| crystal | system | theory | remark | reaction energy between isolated reactants and isolated products [eV] |
|---|---|---|---|---|
| amorphous HfO2 with 6.7 OH per nm² | reaction O-H* + Hf(NO3)4 → O-Hf(NO3)3* + HNO3 at a full inhibitor layer of (dimethylamino)trimethylsilane (bound by SiMe3(NMe2) + H* → SiC3H9* + C2H7N; 2.5 per nm²), 1.19 nm² cell | r²SCAN+rVV10 | not checked against measurements; one patch of a glass that a learned potential made | -0.77 |